Simulation summary

| formula | space group | functional | density [g/cm³] | mean distance to the nearest neighbour [Å] | lattice constant a [Å] | lattice constant c [Å] | mean distance from the Ge site to its 4 nearest neighbours [Å] |
|---|---|---|---|---|---|---|---|
| ordered Ge0.375Si0.625 | I-42m | r2SCAN meta-GGA | 3.539 | 2.375 | 5.519 | 11.04 | 2.400 |